Compound  Case  Method  Remark  log₁₀ of the equilibrium fractional surface coverage of the undissociated molecule at 250 °C, reactions excluded
methylated amorphous SiO2 (a model of SiOCH), with 2.8 Si-CH3 and 1.4 OH per nm²  1,3-diisopropylimidazol-2-ylidene adsorbed, 1.45 nm² cell, gas at 10 Pa  transition-state theory on rev-vdW-DF2//r2SCAN+rVV10  not checked against measurements; one patch of a glass that a learned potential made; the slab may have a lower form  -7.4